{"formula": "YbMgSn", "sg": "P-62m", "case": "(10-10) surface, 6.5 Å film", "xc": "DFT-r2SCAN", "WF [eV]": 3.30}
{"formula": "In3CuPd12", "sg": "P4/mmm", "case": "In-site Sn (SnIn) (site 1 of 2), 1 in every 6 substituted", "xc": "r2SCAN+D3(BJ)-ATM+SOC", "substitution energy E_sub [eV]": -0.12}
{"formula": "Sr2MgPd4Sb3", "sg": "P-4m2", "xc": "DFT-r2SCAN", "average DOS within approximately ±0.4 eV of the Fermi level [states/eV per atom]": 0.407}
{"formula": "TiZrSe2Te2", "sg": "P2/m", "case": "two-dimensional (2D) nanosheet, 1L", "xc": "TASK", "average DOS within approximately ±0.2 eV of the Fermi level [states/eV per atom]": 0.149}
{"formula": "Ti3V", "case": "(110) film, about 11 Å thick, with Hf for the outermost Ti", "xc": "PBEsol+DMFT", "maximum long-time d-shell magnetic moment in the paramagnetic phase [μ_B]": 0.436, "maximum equal-time d-shell moment [μ_B]": 1.987, "quasiparticle mass enhancement": 1.268}
{"formula": "ZnCaBa", "sg": "P4/nmm", "xc": "BEEF-vdW", "average DOS within approximately ±0.2 eV of the Fermi level [states/eV per atom]": 0.957}
{"formula": "(100) PdTe5 surface", "sg": "P2/m", "case": "20.3 Å slab", "xc": "r2SCAN-L", "WF [eV]": 4.85}
{"formula": "(11-20) SnPbO3 surface", "sg": "R-3", "case": "8.2 Å slab", "xc": "DFT-HSE06", "surface energy [J/m²]": 0.61}
{"formula": "(100) Cu4Pt5 surface", "sg": "I4/mmm", "case": "16.1 Å slab", "xc": "MS-B86bl", "WF [eV]": 4.73}
{"formula": "VLi2GeO5", "sg": "P4/nmm", "xc": "BEEF-vdW", "highest spin magnetic moment among all atomic sites [μ_B]": 0.971}
{"formula": "CrMo2W", "sg": "P4mm", "xc": "DFT-r2SCAN", "unit-cell edge length a [angstrom]": 3.088, "lattice constant c [angstrom]": 6.167, "calculated density [g cm⁻³]": 12.08, "mean nearest-neighbour (NN) spacing [angstrom]": 2.654, "minimum atomic pair distance r_min [angstrom]": 2.638}
{"formula": "(100) NiPd4Fe4 surface", "sg": "I4/mmm", "case": "8.0 Å slab", "xc": "PET-OMat-S (machine-learned potential)", "surface energy [J/m²]": 1.78}
{"formula": "AlBa3Sb2O9", "sg": "P-3m1", "xc": "DFT-PBEsol", "average DOS within approximately ±0.4 eV of the Fermi level [states/eV per atom]": 0.066}
{"formula": "Zr14ReTe12", "sg": "I4/m", "xc": "DFT (LDA)", "average DOS within approximately ±0.4 eV of the Fermi level [states/eV per atom]": 0.642}
{"formula": "SnCa2GeSe4", "sg": "P2/m", "case": "Ge-site Al (AlGe), 1 in every 4 substituted", "xc": "DFT-r2SCAN", "unit-cell edge length a [angstrom]": 7.229, "unit-cell edge length b [angstrom]": 4.161, "lattice constant c [angstrom]": 7.272, "mean dopant–neighbour distance over the 6 closest atoms [angstrom]": 2.842, "volumetric strain based on volume per atom [%]": -0.440}
{"formula": "CoAlIr4Pt6", "sg": "Amm2", "xc": "DFT (LDA)", "remark": "not the ground state; doubtful: it includes the strain energy of another functional's geometry", "mixing energy relative to Pt3Ir2Al and Pt3Ir2Co in the Cmmm structure [meV per atom]": 3.092}